Simulation summary

A neutral Al vacancy (site 3 of 3) in TiRh6Al5 [Cmmm] (36-atom cell, from the pure elements) was studied in PBEsol, where its formation energy equals 2.13 eV. hexagonal In3NiCa3Ge2 [P-62m] was studied in PBEsol, where its density of states within about 0.2 eV of the Fermi level equals 0.277 states/eV per atom, its shear modulus (Hill average) equals 42.05 GPa, its Young's modulus (Hill average) equals 102.7 GPa, its elastic constant C11 equals 111.5 GPa, its elastic constant C12 equals 34.75 GPa and its elastic constant C13 equals 40.54 GPa. Within PBE0, Zn2SbPI2 [Pm] (remark: doubtful: it includes the strain energy of another functional's geometry) is found to have an energy of mixing from ZnSbI and ZnPI in the Cmcm structure of 7.674 meV/atom. Within r2SCAN, a film, in (110) orientation, of Cu8Sb (about 11 Å thick, with manganese in place of the outermost copper) is found to have a work function of 4.37 eV. Within PBEsol, the (11-20) surface of Y2BiTe [R-3m] (4.4 Å film) is found to have a surface energy of 0.83 J/m². orthorhombic Zn3Ag4Zr2(001) surface [Fmmm] (film thickness 13.4 Å) was studied in TASK, where its work function equals 4.05 eV. trigonal PdCoSb2 [P-3m1] was studied in r2SCAN, where its formation energy equals -0.22 eV per atom. CsVSe2 [C2/c] was studied in r2SCAN+rVV10 (remark: doubtful: it includes the strain energy of another functional's geometry), where its formation energy equals -1.18 eV per atom. A neutral palladium monovacancy in tetragonal Zn5PdMg2 [I4/mmm] (32-atom cell, μi = μi(pure element)) was studied in r2SCAN+SOC (remark: doubtful: it includes the strain energy of another functional's geometry), where its formation energy equals 1.76 eV. Within PBEsol, tetragonal PtCr [P4/mmm] (remark: not the ground state) is found to have a volume of 13.2 Å³ per atom. hexagonal HfBe2 [P6/mmm] was studied in LDA, where its density of states within about 0.2 eV of the Fermi level equals 0.555 states/eV per atom and its mean Fermi velocity equals 4.766 10⁵ m/s. Within r2SCAN+D3(BJ), an antimony-for-ruthenium substitution in tetragonal Ru2SrBaO6 [I-42m] (sublattice concentration 1/6) is found to have a substitution energy of -1.14 eV.